cubic potassium hexafluorochromate(IV) (Fm-3m, No. 225); r²SCAN+U (remark: the magnetic order is undecided); maximum on-site magnetic moment 1.62 μ_B; saturation magnetization 0.17 T; E(lowest non-FM order) − E(FM) 0.0 meV per magnetic atom
UBN2 (P21/m); r²SCAN; maximum on-site magnetic moment 1.81 μ_B; saturation magnetization 0.00 T; abs((N_↑ − N_↓)/(N_↑ + N_↓)) at E_F 0.0 %; E(lowest non-FM order) − E(FM) -18 meV per magnetic atom